Compound & Symmetry & Theory & Result & measured \\
\hline
BaGa$_{2}$SiSe$_{6}$ & P1 & DFT-r2SCAN & calculated minimum direct band gap 2.83 eV & BaGa2SiSe6 (trigonal, R3): band gap 2.88 eV \\
AgCuZnSiTe$_{4}$ & I-4 & DFT-HSE06 & calculated minimum direct band gap 0.98 eV; calculated band gap with SOC 0.75 eV & - \\
thortveitite-type cadmium pyroarsenate & - & DFT-HSE06 & calculated minimum direct band gap 4.23 eV & - \\
Bi3ScO6 & R-3 & DFT-HSE06 & calculated minimum direct band gap 3.62 eV; calculated band gap with SOC 3.22 eV & - \\